With transition-state theory on ωB97M-V//r2SCAN+rVV10, we obtain for the reaction O-H* + Sb(NMe2)3 → O-Sb(NMe2)2* + HNMe2 (first ligand exchange) on hydroxylated (101) surface of α-cristobalite SiO2, 4.9 OH nm⁻², all single silanols (1.63 nm² cell) (remark: r2SCAN+rVV10 missed its lab check on barriers; a barrierless path may exist) a lg(k/s⁻¹), adsorbed state → TS, at 100 °C of 10.2, a lg(k/s⁻¹), adsorbed state → TS, at 200 °C of 10.6, a lg(k/s⁻¹), adsorbed state → TS, at 300 °C of 10.9 and a lg(k/s⁻¹), adsorbed state → TS, at 400 °C of 11.0.